First-principles data

Within ωB97M-V//ωB97X-D3(BJ), the formation of the AsH3⁺/AlCl2⁻ ion pair in electron collisions with free AlCl2(AsH3) molecules (remark: not checked against measurements) is found to have a thermochemical threshold E_th(0 K) of 7.64 eV.
the gas-phase dissociative ionization e⁻ + GaHEt → GaH⁺ + C2H5 + 2 e⁻ was studied in r²SCAN-D4//ωB97X-D3(BJ) (remark: not checked against measurements), where its thermochemical threshold E_th(0 K) equals 9.63 eV.